| Crystal | Symmetry | Functional | Density of states within about 0.2 eV of the Fermi level [states/eV per atom] | Mean Fermi velocity [10⁵ m/s] |
|---|---|---|---|---|
| GaPd<sub>2</sub>Ba | R-3m | r2SCAN | 0.456 | 5.418 |